Simulation summary

With MACE-MPA-0 (machine-learned potential), we obtain for Co4 Pd1 Sc5 (space group No. 123) (-3% (001) biaxial strain) an energy difference ΔE with respect to the unstrained lattice of 18.11 meV atom⁻¹ and a half-trace of the in-plane stress tensor (compression negative) of -6.109 GPa.
With MACE-MPA-0+D3(BJ) (machine-learned potential), we obtain for zirconium pentatelluride (ZrTe₅) (space group No. 63) (under +2.25% shear between [001] and [010]) an energy difference ΔE with respect to the unstrained lattice of 0.121 meV atom⁻¹ and a stress in shear of 0.062 GPa.
With r²SCAN, we obtain for Pb5MgSe3Te3 (space group P3m1) (-4.5% biaxial strain in the (11-20) plane) an energy difference ΔE with respect to the unstrained lattice of 34.82 meV atom⁻¹ and a half-trace of the in-plane stress tensor (compression negative) of -4.377 GPa.
Calculations on silicon(IV) oxide (SiO₂) (space group No. 9) (-0.75% (001) biaxial strain) with GGA-PBEsol yield an energy difference ΔE with respect to the unstrained lattice of 0.536 meV atom⁻¹ and a half-trace of the in-plane stress tensor (compression negative) of -0.400 GPa.
With CHGNet 0.3.0 (machine-learned potential), we obtain for Sr3V2O8 (space group R-3m) (+1.5% biaxial strain in the (0001) plane) an energy difference ΔE with respect to the unstrained lattice of 1.707 meV atom⁻¹ and a half-trace of the in-plane stress tensor (compression negative) of 1.203 GPa.
Calculations on molybdenum(IV) selenide (MoSe₂) (space group No. 12) (+2.25% (100) biaxial strain) with rVV10 yield an energy difference ΔE with respect to the unstrained lattice of 10.08 meV atom⁻¹ and a half-trace of the in-plane stress tensor (compression negative) of 3.197 GPa.
Calculations on metallic silver (Ag) (+1.5% (110) biaxial strain) with EAM (force field) yield an energy difference ΔE with respect to the unstrained lattice of 4.138 meV atom⁻¹ and a half-trace of the in-plane stress tensor (compression negative) of 2.542 GPa.
Calculations on Ga1 I4 Na3 (space group No. 139) (uniaxial [110] strain of -3%) with GGA-PBEsol yield an energy difference ΔE with respect to the unstrained lattice of 1.892 meV atom⁻¹ and a uniaxial stress (tension positive) of -0.587 GPa.